First-principles data

At the r²SCAN level, the (100) surface of VNbO4 (space group Cmm2) (6.6 Å film) shows a D(E) averaged from about 0.2 eV below to about 0.2 eV above EF of 0.174 states/eV per atom, a near-EF spin polarization of 74.44 % and a maximum site-projected spin moment of 1.499 Bohr magnetons.
According to SOGGA, the (001) surface of NbWMo2C2 (space group P21) (6.1 Å film) has a D(E) averaged from about 0.2 eV below to about 0.2 eV above EF of 0.783 states/eV per atom.
According to TM, the (110) surface plane of ordered Hf0.5Zr0.5Ga (space group No. 109) (8.1-Å-thick slab) has a D(E) averaged from about 0.2 eV below to about 0.2 eV above EF of 0.835 states/eV per atom.
At the DFT-LDA level, the (110) surface plane of CrAl4 (space group No. 87) (9.1-Å-thick slab) shows a D(E) averaged from about 0.2 eV below to about 0.2 eV above EF of 0.707 states/eV per atom, a near-EF spin polarization of 2.66 % and a maximum site-projected spin moment of 0.446 Bohr magnetons.
At the rMS-RPBEl level, a (110) film of IrIn2 (about 9 Å thick) (remark: doubtful) shows a D(E) averaged from about 0.2 eV below to about 0.2 eV above EF of 0.454 states/eV per atom.
At the r²SCAN level, the (0001) surface of Ag3Zn3Al (space group P63/m) (11.1 Å film) (remark: doubtful) shows a D(E) averaged from about 0.2 eV below to about 0.2 eV above EF of 0.227 states/eV per atom.
According to GGA-PBEsol, the (100) surface plane of MoCr3Rh4 (space group No. 139) (5.6-Å-thick slab) (remark: not the ground state; doubtful) has a D(E) averaged from about 0.2 eV below to about 0.2 eV above EF of 1.304 states/eV per atom, a near-EF spin polarization of 5.65 % and a maximum site-projected spin moment of 2.689 Bohr magnetons.
At the r²SCAN+rVV10 level, the (100) surface plane of CaMg5Cu2 (space group No. 71) (10.2-Å-thick slab) (remark: doubtful) shows a D(E) averaged from about 0.2 eV below to about 0.2 eV above EF of 0.604 states/eV per atom.
According to r²SCAN, Y6MnSn2 (space group No. 189) has a D(E) averaged from about 0.2 eV below to about 0.2 eV above EF of 0.656 states/eV per atom and a maximum site-projected spin moment of 4.121 Bohr magnetons.
At the GGA-PBEsol level, the (100) surface plane of Ta4NbGe3 (space group No. 140) (10.1-Å-thick slab) shows a D(E) averaged from about 0.2 eV below to about 0.2 eV above EF of 0.775 states/eV per atom.
According to DFT-LDA, Ti4FeZn (space group No. 123) has a D(E) averaged from about 0.2 eV below to about 0.2 eV above EF of 0.700 states/eV per atom.
According to MS1, a (001) thin film of LaIrGe (about 10 Å thick, orientation given in the ordered crystal's axes, with yttrium in place of the outermost lanthanum) has a D(E) averaged from about 0.2 eV below to about 0.2 eV above EF of 0.499 states/eV per atom.
According to rVV10, a sheet of MnS2 (space group R-3m) (1 layer) has a D(E) averaged from about 0.2 eV below to about 0.2 eV above EF of 0.284 states/eV per atom, a near-EF spin polarization of -32.10 %, a maximum site-projected spin moment of 2.848 Bohr magnetons, a MAE per atom (> 0 for easy axis) of -0.016 meV per atom, a magnetocrystalline anisotropy constant times film thickness, K·t (positive for an easy axis) of -0.081 mJ/m² and an atomic orbital magnetic moment (most magnetic element) of 0.001 Bohr magnetons.
According to HSE, the (10-11) surface plane of Y3Pd3Ag2 (space group No. 193) (4.4-Å-thick slab) has a D(E) averaged from about 0.2 eV below to about 0.2 eV above EF of 0.456 states/eV per atom.
According to r²SCAN, SrLa2Ag (space group No. 99) has a D(E) averaged from about 0.2 eV below to about 0.2 eV above EF of 1.258 states/eV per atom.
At the HSE level, the (101) surface plane of MoCr4 (space group No. 87) (10.6-Å-thick slab) shows a D(E) averaged from about 0.2 eV below to about 0.2 eV above EF of 0.601 states/eV per atom.
According to HISS, the (11-20) surface of HfTaCN (space group R-3m) (6.3 Å film) has a D(E) averaged from about 0.2 eV below to about 0.2 eV above EF of 0.338 states/eV per atom.
At the r²SCAN level, the (110) surface plane of Mg2Rh3In (space group No. 123) (8.9-Å-thick slab) shows a D(E) averaged from about 0.2 eV below to about 0.2 eV above EF of 0.518 states/eV per atom.
At the r²SCAN+rVV10 level, an isolated sheet of NbW4S8Se2 (space group No. 8) (1-layer slab) shows a D(E) averaged from about 0.2 eV below to about 0.2 eV above EF of 0.238 states/eV per atom.
According to r²SCAN, the (100) surface plane of PdAgF4 (space group No. 12) (10.7-Å-thick slab) has a D(E) averaged from about 0.2 eV below to about 0.2 eV above EF of 0.291 states/eV per atom.
At the GGA-PBEsol level, the (110) surface plane of La2PdGa (space group No. 123) (10.3-Å-thick slab) (remark: doubtful) shows a D(E) averaged from about 0.2 eV below to about 0.2 eV above EF of 0.893 states/eV per atom.
At the HSE level, the (100) surface plane of RhAg2Zn5 (space group No. 139) (3.9-Å-thick slab) (remark: doubtful) shows a D(E) averaged from about 0.2 eV below to about 0.2 eV above EF of 0.243 states/eV per atom.
At the GGA-PBEsol level, the (010) surface plane of Ba3Ge4 (space group No. 71) (7.5-Å-thick slab) shows a D(E) averaged from about 0.2 eV below to about 0.2 eV above EF of 0.692 states/eV per atom.
According to HSE, the (110) surface of Sc2S (space group P4/nmm) (10.2 Å film) has a D(E) averaged from about 0.2 eV below to about 0.2 eV above EF of 0.469 states/eV per atom.
According to r²SCAN+SOC, the (100) surface plane of Cs2NbCl4I2 (space group No. 139) (7.7-Å-thick slab) has a D(E) averaged from about 0.2 eV below to about 0.2 eV above EF of 1.041 states/eV per atom.
According to vdW-DF3-opt1, PtPd2Te3Se3 (space group R3) has a D(E) averaged from about 0.2 eV below to about 0.2 eV above EF of 0.442 states/eV per atom.
At the GGA-PBEsol level, the (110) surface plane of Nb8Mo (space group No. 139) (13.8-Å-thick slab) shows a D(E) averaged from about 0.2 eV below to about 0.2 eV above EF of 1.269 states/eV per atom.
At the r²SCAN level, the (100) surface plane of SmRh2B2C (space group No. 139) (3.8-Å-thick slab) (remark: doubtful: the cell isn't fully relaxed) shows a D(E) averaged from about 0.2 eV below to about 0.2 eV above EF of 1.015 states/eV per atom, a near-EF spin polarization of 67.21 % and a maximum site-projected spin moment of 5.390 Bohr magnetons.
At the vdW-DF2 level, the (001) surface plane of Ag6Al (space group No. 12) (12.6-Å-thick slab) shows a D(E) averaged from about 0.2 eV below to about 0.2 eV above EF of 0.270 states/eV per atom.
At the PBEsol+SOC level, the (100) surface plane of MnAl (space group No. 51) (8.5-Å-thick slab) shows a D(E) averaged from about 0.2 eV below to about 0.2 eV above EF of 0.795 states/eV per atom, a maximum site-projected spin moment of 2.684 Bohr magnetons and a maximum absolute m_orb over all atomic sites of 0.022 Bohr magnetons.
At the HSE level, a sheet of TaMn2S6 (space group C2/m) (2 layers) shows a D(E) averaged from about 0.2 eV below to about 0.2 eV above EF of 0.201 states/eV per atom, a near-EF spin polarization of 66.60 % and a maximum site-projected spin moment of 3.531 Bohr magnetons.
At the N12 level, La2Rh2In3 (space group No. 12) shows a D(E) averaged from about 0.2 eV below to about 0.2 eV above EF of 0.675 states/eV per atom.